DFT results

Crystal & Case & Theory & Remark & Result \\
\hline
slab model of the orthorhombic Pca21 HfO2 (100) surface (free-standing, 7 cation layers) & polar axis along c, clean surfaces & r²SCAN+rVV10 & not checked against measurements & specific surface energy (mean of both faces) 1.99 J/m^2; ΔE vs. bulk monoclinic (P21/c) 492.9 meV per cation; energy of the parent bulk crystal relative to the bulk monoclinic (P21/c) phase 44.8 meV per cation; absolute value of the vacuum-level discontinuity across the film 0.01 eV \\
slab model of the orthorhombic Pca21 Hf0.5Zr0.5O2 (100) surface (free-standing, 6 cation layers) & c-axis polarization, alternating hafnium and zirconium planes, H2O uptake of 3 per 26 Å² per side & PBEsol on r²SCAN+rVV10 geometries & the same calculation in r2SCAN+rVV10 missed its lab check & specific surface energy (mean of both faces, relative to the crystal and free H2O at 0 K) -0.57 J/m^2; total-energy change on adsorption per H2O added to the pristine slab (negative if stabilizing) -1.123 eV \\
a free-standing (100) film of 5 cation layers cut from antipolar orthorhombic (Pbca) ZrO2 & indexed on a 10.1 × 5.3 × 5.1 Å cell, bare & PBEsol on r²SCAN+rVV10 geometries & not checked against measurements; it may have no barrier to the lower form; only metastable & specific surface energy (mean of both faces) 1.84 J/m^2; ΔE vs. bulk monoclinic (P21/c) 654.3 meV per cation; absolute value of the vacuum-level discontinuity across the film 0.04 eV \\